Computed values

YSc3O6 [P2_1/m] | r2SCAN, of the electrons alone, at long wavelengths | optical birefringence: 0.082 | optical refractive index: 2.125
Mg3Rh2Cu2CdSb4 [P-4m2], (102) surface | r2SCAN+rVV10 | γ_surf: 1.17 J m⁻²
Na2Li4LaSb2As [R3m] | r2SCAN+rVV10 | theoretical band-gap energy: 0.70 eV
AgHg2BS4 [I-42m] | an optimally tuned hybrid (PBE-based, with a spin-orbit correction) | excess of the minimum direct energy gap over Eg as predicted by the optimally tuned hybrid: 0.39 eV
PrNi9In2 [P4/mbm] | DFT (r2SCAN) (remark: 4f moments left out) | magnetization M: 0.00 μB per atom
CsPaO3 [C2/m] | DFT (r2SCAN) | theoretical smallest direct band-gap energy Eg,dir: 3.44 eV
HfRh(010) surface [Cmcm] | DFT (r2SCAN) | workfunction: 4.06 eV
CsY3Hf2Zr2N8 [R-3m] | r2SCAN+rVV10 | magnetization M: 0.00 μB per atom
Ti3WC4 [Pm-3m], isolated Cu solute atom | DFT (r2SCAN) | enthalpy of solution of Cu: 2.63 eV | solution energy of Cu referenced to its chemical potential at saturation: 2.63 eV | V(cell with one Cu solute) − V(pristine cell): 9.3 Å3 | solution enthalpy difference (at saturation minus from the element): 0.00 eV
CsTaF6 [R-3] | DFT (r2SCAN) | magnetization M: 0.00 μB per atom
Ba4BiAuGa6Se10S6 [Pm] | DFT (r2SCAN) | ΔHf: -1.15 eV/atom
Ag13In7Ga7IO28 [P3] | HSEsol | ΔHf: -1.18 eV/atom
HgScIO6(0001) surface [P312] | HSE06, with the vacuum from r2SCAN+rVV10 | IP (HSE06): 8.37 eV | depth of the HSE06 conduction band minimum below the vacuum level: 5.99 eV
PbAl4O7 [C2/c], compare: mixture | RPBE against the same mixture relaxed again | RPBE formation energy with respect to the mixture of competing phases: -50 meV per atom
Mo3NH3 [R-3m] | BEEF-vdW | atomic volume: 8.9 Å³/atom
GdRhO3 [Pnma] | hybrid DFT (HSE06) | theoretical band-gap energy: 2.49 eV